Simulation summary

Task: estimate the DFT (r2SCAN) result for Ni2Y3La (#12).
Answer: net moment 0.06 μB per atom